We ran r²SCAN+rVV10 on tetragonal Cs2TaSBr5 (space group I4mm) and found that its energy separation ΔE to the next valence band is 0.00 eV.

When cubic Pr21Fe8C12Bi7 (space group Fm-3m) is calculated with r²SCAN, the second-order elastic constant C11 is 121 GPa, the second-order elastic constant C12 is 40.1 GPa and the second-order elastic constant C44 is 47.9 GPa.